{"formula": "amorphous Hf1O1.22N0.52 on GaN", "xc": "r²SCAN with hybrid band edges", "remark": "a learned potential made the glass; this method failed a lab check: barrier for electrons", "CBO (Hf₁O₁.₂₂N₀.₅₂ relative to GaN) [eV]": 0.974}
{"formula": "P6422 TaSi2(0001) on F-43m InAs(110)", "xc": "r²SCAN+rVV10 with HSE06 band edges", "remark": "this method failed a lab check: a barrier's change between two metals on one substrate", "electron barrier height [eV]": -0.50, "hole barrier height [eV]": 0.80}
{"formula": "hexagonal Cr₂AlC(0001)/cubic ScPtSb(110) stack", "xc": "r²SCAN+rVV10 with HSE06 band edges", "remark": "this method failed a lab check: a barrier's change between two metals on one substrate", "electron barrier height [eV]": 0.84, "hole barrier height [eV]": -0.07}
{"formula": "orthorhombic Cu₂SnTe₃(010)/orthorhombic YAlO₃(001) stack", "xc": "r²SCAN+rVV10 with HSE06 band edges", "remark": "this method failed a lab check: a barrier's change between two metals on one substrate", "electron barrier height [eV]": 3.93, "hole barrier height [eV]": 3.43}
{"formula": "WN/ZnTe(110) Schottky junction", "xc": "r²SCAN with HSE06 band edges", "remark": "this method failed its lab check", "electron barrier height [eV]": 0.97, "hole barrier height [eV]": 0.99}
{"formula": "GaN/Ga₀.₆In₀.₄O₁.₅ interface", "xc": "r²SCAN with hybrid band edges", "remark": "a learned potential made the glass; this method failed a lab check: barrier for electrons", "CBO (Ga₀.₆In₀.₄O₁.₅ relative to GaN) [eV]": -0.774}
{"formula": "GaN/Si₀.₇Ta₀.₃O₂.₁₅ interface", "xc": "r²SCAN with hybrid band edges", "remark": "a learned potential made the glass; this method failed a lab check: barrier for electrons", "CBO (Si₀.₇Ta₀.₃O₂.₁₅ relative to GaN) [eV]": 2.60}
{"formula": "PtIn₂/GaN(0001) Schottky junction", "xc": "r²SCAN with HSE06 band edges", "remark": "this method failed its lab check", "electron barrier height [eV]": 0.97, "hole barrier height [eV]": 2.18}